Calculated properties

At the PBEsol on r2SCAN geometries level, the recoil ejection of HfCl from the surface of a-HfO2 carrying 6.7 OH nm⁻², 1.7 nm⁻² of which were then replaced by Cl (kick along the outward normal to the entire HfCl group with the ligands it shares with neighbours, 6 Hf–O and 1 Cl–Hf surface bonds, Hf 3.57 Å beneath the top atom, cell area 1.19 nm², 0 K) (remark: not checked against measurements; a learned potential made the glass) shows a frozen-atom removal energy (to take neutral HfCl far away with every atom frozen) of 21.75 eV.
At the HSE06 level, O interstitial near the amorphous ZrO2/amorphous Al2O3 interface (site in a-ZrO2 at 5.3 Å from interface no. 1, coordinated by 3 Zr in the +2 state and by 3 Zr in the -2 state) (remark: one site in one model; a metastable level; the glass itself may hold the carrier; the defect moves or rebonds away from this site; not converged with the cell's size; its depth differs with its charge; this method missed its lab check; includes rebonding) shows a vertical level above valence band of amorphous ZrO2 (charge +2 to +1) of 2.84 eV, a relaxation energy after the vertical transition (charge +2 to +1) of 1.90 eV and a mass-weighted displacement ΔQ between the charge states (+2/+1) of 12.0 amu^½ Å.
At the r2SCAN+rVV10 level, a shorted FeCAP made of (001)-oriented Pca21 ZrO2 and Mo(110) electrodes (8 cation planes thick, bcc Mo strained to fit the film, abrupt single-domain model, polarization counted from cubic fluorite, with 1/2 N added for each outermost cation at its top interface, polarized toward the top interface) (remark: not checked against measurements) shows a shift of the top interface's electron barrier from the stoichiometric interface's of -0.56 eV.
At the r2SCAN level, substitutional antimony on an tungsten site in a-Ru46W28N26 (unweighted average over sites) (remark: a learned potential made the glass) shows a Bader charge of Sb of 0.84 e, a Bader volume of Sb of 15.7 Å³, a magnetic moment of Sb of 0 μB and a distance from Sb to its nearest atom of 2.16 Å.
At the harmonic transition-state theory on RPBE//rev-vdW-DF2 level, the reaction Ru(cymene)(tmm)* → Ru(cymene)* + tmm* on Ru(0001) precovered with 5.0 H per nm² (1.59 nm² cell, cymene: p-cymene, tmm: trimethylenemethane) (remark: the search may have missed a lower arrangement of the layer; DFT didn't follow the whole path; may be too fast, as any rise to the separated fragments isn't counted; the reactant is unbound in this method, so this means little) shows a log10 of the forward rate constant in s⁻¹ (200 °C) of 10.0, a log10 of the forward rate constant in s⁻¹ (300 °C) of 10.6 and a log10 of the forward rate constant in s⁻¹ (400 °C) of 10.9.
At the PBEsol on r2SCAN geometries level, the recoil ejection of H from the surface of hydroxylated β-Ga2O3(010), with 5.8 terminal OH and 5.8 bridging OH per nm² (PKA: outermost H with 1 H–O bond to the surface, direction: outward normal, cell: 1.37 nm², temperature: 0 K) (remark: not checked against measurements) shows a frozen-atom removal energy (to take neutral H far away with every atom frozen) of 5.68 eV.
According to r2SCAN, an O atom (bonded to 1 In and 2 Ga; 3.84 Å from the defect) at interstitial H (charge -1; as H on metal; nearest metals Ga at 1.6 Å, Ga at 2.9 Å, In at 3.4 Å, In at 3.4 Å and Ga at 3.5 Å) in amorphous In-Ga-O with In:Ga = 1:5 (remark: such values missed their lab check; a learned potential made the glass; usually not the lowest form at this charge) has a quadrupole coupling C_Q of ¹⁷O of 6.05 MHz and a field-gradient asymmetry η of 0.48.
At the r2SCAN on HSE06 geometries level, C substituting for N neighboring C substituting for N in w-aluminum nitride (charge -1, spin 1/2, about Cs symmetry, nucleus: Al with 3 N at 1.89 to 1.92 Å and 1 C at 1.92 Å, 1.92 Å from the atom with the most spin, mean of 2 alike) shows a quadrupole coupling eQVzz/h of ²⁷Al of -6.20 MHz and a net spin on the atom (in its Voronoi cell) of 0.021 electrons.
At the r2SCAN level, a Zn atom (neighbours O at 1.96, 1.99, 2.12 and 2.43 Å; H at 1.62 Å; nearest metal Ga at 2.78 Å; 1.62 Å from the defect) at an O vacancy with one H 2.1 Å away (charge -1; as H on metal; the missing O was bonded to 1 Ga and 2 Zn; the metals nearest to the vacant site are Zn at 1.4 Å, Ga at 1.6 Å, Zn at 2.8 Å, Zn at 3.4 Å and Zn at 3.6 Å) in amorphous InGaZnO4 (remark: such values missed their lab check; a learned potential made the glass; metals trap two of the electrons, and in HSE06 such forms are almost never as stable as charge +1) shows a quadrupole coupling C_Q of ⁶⁷Zn of 19.8 MHz and a field-gradient asymmetry η of 0.72.
At the LDA on r2SCAN+rVV10 geometries level, a suspended 6-cation-layer-thick TiO2 membrane cut parallel to the (101) plane of anatase (I41/amd) (2x1 cell, bare film, La-doped at 1 Ti sites with 1 interstitial H, cell area 39 Å², dopants in the central layers) (remark: not checked against measurements) shows a solution energy (taking up hexagonal La2O3 and H2O and giving off rutile TiO2) of 1.247 eV per La and a magnitude of the change on doping in the vacuum-level step of 0.08 eV.
According to r2SCAN-D4/SMD//B3LYP-D4 with no outer waters and a literature proton hydration energy, the reaction [Zr(C4H3O6)(OH)(H2O)3](aq) ⇌ [Zr(C4H3O6)(OH)2(H2O)2]⁻(aq) + H⁺(aq) (ligand, in any protonation state: L-tartrate) (remark: the same calculation in ωB97M-V/SMD missed its lab check; the method's mean absolute error on like measurements is 4.0 log units) has a pKa at 25 °C of 5.9.
According to HSE06//r2SCAN+rVV10, the unpassivated In0.5Ga0.5As(110) surface (A = 1.46 nm² per surface cell) (remark: the alloy is an ordered stand-in) has a highest occupied level of the slab (relative to vacuum) of -5.28 eV and a lowest unoccupied level of the slab (relative to vacuum) of -3.83 eV.